Computed values

According to LDA, t-phase HfO2 (P42/nmc) with 6.25% Y (cation-site basis) and 1.56% compensating O vacancies (O-site basis) (lattice-matched to the polar phase's (001) plane under +1% biaxial strain, own minimum-energy orientation, cation disorder from a single Hf30Y2O63 SQS) (remark: not checked against measurements; the tetragonal cell is distorted, and is tetragonal only on average) has a smallest pseudocubic lattice constant of 5.042 angstrom, a median of the three pseudocubic lattice parameters of 5.044 angstrom and a max(apc, bpc, cpc) of 5.246 angstrom.

According to LDA, HfO2 in the antipolar Pbca structure with a cation-site Zr doping level of 25% (zero external stress, random alloy modelled by one Hf24Zr8O64 SQS) has a smallest pseudocubic lattice constant of 4.958 angstrom, a median of the three pseudocubic lattice parameters of 5.008 angstrom and a max(apc, bpc, cpc) of 5.185 angstrom.

According to r2SCAN, tetragonal (P42/nmc) Hf0.5Zr0.5O2 with Ti on 12.5% of the cation sites (clamped to the polar phase's (001) plane at 0% biaxial strain, in its own lowest orientation, one quasi-random Hf14Zr14Ti4O64 cell) (remark: not checked against measurements; the tetragonal cell is distorted, and is tetragonal only on average) has a smallest pseudocubic lattice constant of 5.009 angstrom, a median of the three pseudocubic lattice parameters of 5.072 angstrom and a max(apc, bpc, cpc) of 5.266 angstrom.

At the r2SCAN+rVV10 level, Mg:HfO2 in the non-polar Pbcn phase, with Mg on 3.12% of cation sites and compensating V_O on 1.56% of O sites (lattice-matched to the polar phase's (111) plane under +3% biaxial strain, own minimum-energy orientation, cation disorder from a single Hf31MgO63 SQS) (remark: not checked against measurements) shows a smallest pseudocubic lattice constant of 5.009 angstrom, a median of the three pseudocubic lattice parameters of 5.196 angstrom and a max(apc, bpc, cpc) of 5.551 angstrom.

According to r2SCAN, t-phase HfO2 (space group P42/nmc) with 3.12 cation% In and 3.12 cation% Nb (zero external stress, random alloy modelled by one Hf30InNbO64 SQS) (remark: not checked against measurements) has a smallest pseudocubic lattice constant of 5.063 angstrom, a median of the three pseudocubic lattice parameters of 5.072 angstrom and a max(apc, bpc, cpc) of 5.217 angstrom.

At the r2SCAN level, monoclinic P21/c ZrO2 doped with 12.5% Ce on the cation sites (lattice-matched to the polar phase's (001) plane under 0% biaxial strain, own minimum-energy orientation, cation disorder from a single Zr28Ce4O64 SQS) (remark: not checked against measurements) shows a smallest pseudocubic lattice constant of 5.123 angstrom, a median of the three pseudocubic lattice parameters of 5.323 angstrom and a max(apc, bpc, cpc) of 5.362 angstrom.

According to r2SCAN+rVV10, HfO2 + 3.12 at.% Ca (cation basis), orthorhombic Pbca, antipolar, with 1.56% of O sites empty to balance the dopant charge (lattice-matched to the polar phase's (001) plane under -2% biaxial strain, own minimum-energy orientation, cation disorder from a single Hf31CaO63 SQS) (remark: not checked against measurements) has a smallest pseudocubic lattice constant of 4.921 angstrom, a median of the three pseudocubic lattice parameters of 5.131 angstrom and a max(apc, bpc, cpc) of 5.237 angstrom.